Q: What does DFT-HSE06 give for dysprosium vanadate (DyVO4) (I41/amd)?
A: The electronic permittivity is 3.80, the refractive index is 1.95, the birefringence is 0.179, the reflectance below the gap is 0.103 and the electronic polarisability is 9.16 Å³ per formula unit.